DFT results

Crystal	System	Method	Remark	Energy relative to the mean O site, charge state +2 [eV]
oxygen vacancy in amorphous indium–gallium–zinc oxide (In:Ga:Zn atomic ratio 1:2:1)	average of (1 In, 1 Ga, 1 Zn)-coordinated O sites	DFT (r2SCAN)	a learned potential made the glass; not checked against measurements	0.02
missing oxygen atom in a low-density amorphous InGaZnO$_4$ network of 4.75 g/cm³	average of (1 In, 1 Ga, 1 Zn)-coordinated O sites	DFT (r2SCAN)	a learned potential made the glass; not checked against measurements	0.07